Simulation summary

V5Ge2B(310) surface (No. 140) | r²SCAN | surface energy γ: 2.43 J/m2
zinc-blende copper(I) chloride(210) surface | r²SCAN (remark: perhaps lowered by a distortion) | surface energy γ: 0.13 J/m2
Bi14WO24 (P1), (1-11) surface | r²SCAN | surface energy γ: 0.25 J/m2
Ga4SnSb2Se(110) surface (No. 82) | r2SCAN+rVV10 (remark: may be polar) | surface energy γ: 0.69 J/m2
AlTaO4 (Pbcn), (111) surface | r2SCAN+rVV10 | surface energy γ: 1.73 J/m2
Ti3PtN (Cmcm), (011) surface | r²SCAN | surface energy γ: 2.16 J/m2
CaLaZn10 intermetallic (No. 191), (11-24) surface plane | r²SCAN | surface energy γ: 1.16 J/m2
CuGaSnSe4 (I-4), (100) surface | r²SCAN | surface energy γ: 0.42 J/m2
terbium (Tb) (No. 194), (10-12) surface plane | r2SCAN+rVV10 | surface energy γ: 1.23 J/m2
Li3SbO4 (P2/c), (100) surface | r2SCAN+rVV10 (remark: may be polar) | surface energy γ: 3.27 J/m2
Tl2Mn3Te6 (thallium manganese telluride) (No. 12), (001) surface plane | r²SCAN | surface energy γ: 0.19 J/m2
Nb5Ge4 (niobium germanide) (No. 62), (121) surface plane | PBEsol | surface energy γ: 1.79 J/m2
LiMg3Ga3 intermetallic (No. 63), (010) surface plane | r²SCAN | surface energy γ: 0.69 J/m2
HgGeS(013) surface (No. 59) | r2SCAN+rVV10 (remark: perhaps lowered by a distortion) | surface energy γ: 0.30 J/m2
Ba3SrMg4F16 (Cm), (100) surface | r²SCAN | surface energy γ: 0.41 J/m2
defect chalcopyrite zinc gallium selenide(100) surface | r2SCAN+rVV10 | surface energy γ: 0.66 J/m2
Mg(SCN)2 (C2/m), (111) surface | r²SCAN | surface energy γ: 0.13 J/m2
Hf3SnO8 (hafnium tin oxide) (No. 1), (-111) surface plane | r2SCAN+rVV10 | surface energy γ: 1.57 J/m2
Hg5Pb intermetallic (No. 59), (130) surface plane | r2SCAN+rVV10 | surface energy γ: 0.44 J/m2
La3BiO7 (lanthanum bismuth oxide) (No. 63), (011) surface plane | r²SCAN | surface energy γ: 0.80 J/m2
CsAsF4 (P21), (11-1) surface | r²SCAN | surface energy γ: 0.11 J/m2
Pd6Te (palladium telluride) (No. 166), (0001) surface plane | r²SCAN | surface energy γ: 1.00 J/m2
sodium orthotitanate (Na4TiO4) (No. 2), (01-1) surface plane | r²SCAN | surface energy γ: 0.59 J/m2
Hg2Cd2TeSe3(30-1) surface (No. 5) | r2SCAN+rVV10 | surface energy γ: 0.35 J/m2